Calculated properties

With DFT (r2SCAN), we obtain for MnAu2Ga (Fm-3m) a K0 of 120 GPa.
Calculations on Ba2Ag2S2Se (C2/m) with DFT-PBEsol (remark: doubtful) yield an average electron effective mass of 0.26 m0.
With DFT-PBEsol, we obtain for ordered CuInSe1.75S0.25 (Imm2, orthorhombic) ([010] axis strained uniaxially by -2.4%) an elastic strain energy of 3.057 meV atom⁻¹ and a uniaxial stress σ (positive in tension) of -1.651 GPa.
Calculations on KBaP (F-43m, cubic) (+2.4% isotropic strain within the (110) plane) with AK13 yield a calculated VBM–CBM gap of 3.19 eV.
Calculations on CH3Cl (P2_1/c, monoclinic) with DFT (LDA) (remark: doubtful: the cells may differ in a second way, such as a distortion that only some of them made, so their differences needn't come from the stated change) yield a lowest zone-center optical phonon frequency (negative if imaginary) of -85.50 cm⁻¹.
With HSE06+D3, we obtain for C4H5Br3O3 (P-1, triclinic) (at 6 gigapascals) a theoretical density of 3.494 g/cm³, a mean nearest-neighbour distance of 1.296 angstrom and a mean first-shell distance at the Br site of 1.919 angstrom.
Calculations on Cu2MnGaSe4 (I-42m, tetragonal) with DFT-PBEsol yield a cell length a of 5.569 angstrom, a c of 11.01 angstrom, a theoretical density of 5.520 g/cm³ and a mean nearest-neighbour distance of 2.388 angstrom.
With DFT-PBEsol, we obtain for ScAuGa (P-6m2, hexagonal) a theoretical density of 9.637 g/cm³, a mean nearest-neighbour distance of 2.669 angstrom, a cell length a of 4.373 angstrom, a c of 6.484 angstrom and a ⟨d⟩ from the Sc site to its 14 NNs of 3.038 angstrom.